{"formula": "SrCd3Ga", "sg": "I4mm", "xc": "r2SCAN+D3(BJ)", "E_form [eV/atom]": -0.33}
{"formula": "Li3NbO4 (lithium orthoniobate)", "sg": "I-42m", "xc": "r²SCAN", "E_form [eV/atom]": -2.58}